According to DFT (r2SCAN), CuPt$_{3}$Mn (Cmcm) has a bulk modulus B$_{0}$ of 208 GPa. According to r2SCAN+rVV10, AgGa5Te8 (C2) has a bulk modulus B$_{0}$ of 36 GPa. According to DFT (r2SCAN), Ga$_{2}$Pt$_{2}$Y (P4/nmm) has a bulk modulus B$_{0}$ of 144 GPa. At the DFT (r2SCAN) level, CoFeHfSc (F-43m) shows a bulk modulus B$_{0}$ of 124 GPa. According to DFT (r2SCAN), Cu$_{3}$Ni$_{3}$Ti$_{2}$ (R32) has a bulk modulus B$_{0}$ of 179 GPa. At the r2SCAN+U level, VLi$_{6}$Cl$_{8}$ (Fm-3m) shows a bulk modulus B$_{0}$ of 31 GPa. According to DFT (r2SCAN), Ho3Cu3Sb4 (I-43d) has a bulk modulus B$_{0}$ of 85 GPa. According to DFT (r2SCAN), GaZnAg (P3m1) has a bulk modulus B$_{0}$ of 85 GPa. At the DFT (r2SCAN) level, Zn$_{2}$Au$_{2}$Cu$_{3}$ (C2/m) shows a bulk modulus B$_{0}$ of 138 GPa. At the r2SCAN+U level, Na2ZnU2(C2O4)6·4H2O (No. 2) shows a bulk modulus B$_{0}$ of 43 GPa. According to DFT (r2SCAN), Ag$_{3}$O$_{8}$C$_{2}$ (P2$_{1}$/c) has a bulk modulus B$_{0}$ of 44 GPa. At the DFT (r2SCAN) level, TiCuBaS$_{3}$ (Cmcm) shows a bulk modulus B$_{0}$ of 68 GPa.